First-principles data

Q: What does Tersoff (force field) give for 2H-Ge (-2.25% [11-20] uniaxial strain)?
A: The energy relative to the unstrained cell is 5.200 meV/atom and the uniaxial stress, positive in tension is -3.228 GPa.

Task: estimate the GFN1-xTB (tight binding) result for orthorhombic Ge3Si11 [Imm2, orthorhombic] (at p = 3 GPa).
Answer: hole mass (harmonic mean over directions) 0.276 m_e